[HSE06-D3//r2SCAN+rVV10] MoO₂Cl₂ adsorbed on the amorphous InGaZnO₄ surface carrying 6.9 OH per square nanometre, 0.86 intact molecules per nm² (remark: not checked against measurements; partly dissociated, with a bond stretched by over 18%; one small patch, and a learned potential made the glass; the surface is metastable, as it has a lower form; at best metastable, as a reacted form is lower in r2SCAN+rVV10; a bond of the surface opens): electronic adsorption energy ΔE_ads, exothermic negative = -1.81 eV